Calculated properties

[PET-OMat-S (machine-learned potential)] PdCu2Sn2 [#187] (remark: without LO-TO splitting): highest optical phonon frequency at Γ = 213 cm-1